Formula  Space group  Functional  Result  experiment
CdMnO3  R-3  r2SCAN+rVV10  theoretical band gap 2.25 eV  -
Li2ZnGeS4  I-4  r2SCAN meta-GGA  theoretical least direct gap 3.32 eV  Li2ZnGeS4 (β, monoclinic, Pc): band gap = 3.49 eV
BaPbMn2O6  P63/mmc  r2SCAN meta-GGA  theoretical band gap 2.18 eV  -
BaPb2F6  P3  r2SCAN meta-GGA  formation energy -3.08 eV per atom  -